## NbSi$_5$C$_6$ (P3m1)
PBEsol results
density of states within about 0.4 eV of the Fermi level: 0.230 states/eV per atom

## HfNb2N3 (P4/mmm), at 4.5 GPa
r2SCAN results
density of states within about 0.4 eV of the Fermi level: 0.427 states/eV per atom

## Ta$_2$WC$_3$ (C2/m), +2.4% axial strain in the [010] direction
PBE results
density of states within about 0.4 eV of the Fermi level: 0.364 states/eV per atom

## Ta$_2$NbCo$_9$ (P4/mmm), external pressure of 10 GPa
PBE results
density of states within about 0.4 eV of the Fermi level: 1.023 states/eV per atom

## ordered Hf$_{0.5}$Zr$_{0.5}$N (P-6m2), under biaxial strain of -1.5% in the (0001) plane
r2SCAN results
density of states within about 0.4 eV of the Fermi level: 0.263 states/eV per atom

## CoNi$_2$B$_3$ (C2/m)
WC results
density of states within about 0.4 eV of the Fermi level: 0.372 states/eV per atom

## HfMo$_3$Te$_8$ (Pm)
vdW-DF-cx results
density of states within about 0.4 eV of the Fermi level: 0.520 states/eV per atom

## LiPdGa$_2$ (Pm-3m)
LDA results
density of states within about 0.4 eV of the Fermi level: 0.315 states/eV per atom

## WMo$_2$VTe$_8$ (Pm), under biaxial strain of -0.5% in the (001) plane
PBE+D3(BJ) results
density of states within about 0.4 eV of the Fermi level: 0.361 states/eV per atom
energy relative to the unstrained cell: 0.604 meV/atom
mean in-plane stress, positive in tension: -0.826 GPa

## ordered MnGa$_{0.5}$Al$_{0.5}$ (Pmmm), ferromagnetic (010) planes stacked antiferromagnetically
RPBE results
density of states within about 0.4 eV of the Fermi level: 0.605 states/eV per atom
largest spin moment on one atom: 2.702 μB
energy relative to the ferromagnetic start: 15.64 meV per Mn atom

## TiPtSe$_4$ (P-3m1)
r2SCAN+rVV10 results
density of states within about 0.4 eV of the Fermi level: 0.263 states/eV per atom

## 4Hc-TaSe$_2$
PBE+D3(BJ) results
remark: doubtful
density of states within about 0.4 eV of the Fermi level: 0.651 states/eV per atom